α-cristobalite SiO2(101) with 4.9 single silanols per nm², band of the O-H stretch of hydrogen-bonded OH bonded to Si (one mode per cell) at the reacting site after the step O-HfCl3* + MeOH → O-HfCl2(OMe)* + HCl (earlier: HfCl4 binds at O-H and loses Cl as HCl), 1.6 nm² cell / r2SCAN+rVV10 (remark: such values missed their lab check in r2SCAN+rVV10; the product may have lower forms) / ω$_{harm}$: 3420 cm-1 / harmonic frequency of the deuterated isotopologue (D replacing H): 2494 cm-1